Computed values

When KAlMo2O8 in No. 164 is calculated with r2SCAN+rVV10, the net magnetic moment μ is 0.00 μB/atom.

When SrPdCd2 in No. 63 is calculated with DFT-r2SCAN, the net magnetic moment μ is 0.00 μB/atom.

When YScSi2O7 in No. 5 is calculated with DFT-r2SCAN, the net magnetic moment μ is 0.00 μB/atom.

When Ti15PtSi16 in No. 8 is calculated with DFT-r2SCAN, the net magnetic moment μ is 0.00 μB/atom.

We ran DFT-r2SCAN on ordered HgSe0.75S0.25 in No. 115 and found that its net magnetic moment μ is 0.00 μB/atom.

When BaTm2Te4 in Pnma is calculated with r2SCAN+rVV10 (remark: 4f moments left out), the net magnetic moment μ is 0.00 μB/atom.

When ZrMo2O8 in C2/m is calculated with optB86b-vdW, the net magnetic moment μ is 0.00 μB/atom.

When Cu2SnTe2Se in No. 44 is calculated with r2SCAN+rVV10, the net magnetic moment μ is 0.00 μB/atom.

We ran vdW-DF3-opt2 on ordered MgTe0.25Se0.5S0.25 in No. 115 and found that its net magnetic moment μ is 0.00 μB/atom.

When Mg2V2O7 in No. 12 is calculated with DFT-HSE06, the net magnetic moment μ is 0.00 μB/atom.

When K3Ir2Zn7 in I4/mmm is calculated with r2SCAN+rVV10, the net magnetic moment μ is 0.00 μB/atom.

When CoGeTe in No. 61 is calculated with DFT-r2SCAN, the net magnetic moment μ is 0.00 μB/atom.

When SmHf2Rh3 in No. 123 is calculated with DFT-r2SCAN (remark: 4f moments left out), the net magnetic moment μ is 0.00 μB/atom.

When LiMgZr in No. 164 is calculated with DFT-r2SCAN, the net magnetic moment μ is 0.00 μB/atom.

When XeTe2O2F10 in No. 14 is calculated with r2SCAN+rVV10, the net magnetic moment μ is 0.00 μB/atom.

We ran rev-vdW-DF2 on (NS2)7(NTeS)(AsF6)8 in No. 8 and found that its net magnetic moment μ is 0.00 μB/atom.

We ran DFT-r2SCAN on MgAu5 in No. 189 and found that its net magnetic moment μ is 0.00 μB/atom.

When Na3W2N5 in No. 80 is calculated with DFT-r2SCAN, the net magnetic moment μ is 0.00 μB/atom.

We ran DFT-HSE06 on AgMgGaTe3 in No. 8 and found that its net magnetic moment μ is 0.00 μB/atom.

We ran DFT-r2SCAN on Gd3Ni6Ga2 in No. 229 (remark: the magnetic order is undecided) and found that its net magnetic moment μ is 2.03 μB/atom.

We ran r2SCAN+rVV10 on Hf4O in No. 10 and found that its net magnetic moment μ is 0.00 μB/atom.

When MnV2O4 in No. 88 is calculated with r2SCAN+U, the net magnetic moment μ is 0.14 μB/atom. In experiments on MnV2O4 (spinel, Fd-3m), the saturation moment per atom is 0.293 μB (4 K).

We ran r2SCAN+rVV10 on PrHgSn2 in No. 123 (remark: 4f moments left out) and found that its net magnetic moment μ is 0.00 μB/atom.

We ran DFT-r2SCAN on Ni16GeP5 in No. 2 and found that its net magnetic moment μ is 0.00 μB/atom.